First-principles data

LaCo2Ge2 [I4/mmm]; PBEsol+U; V/N 17 Å^3/atom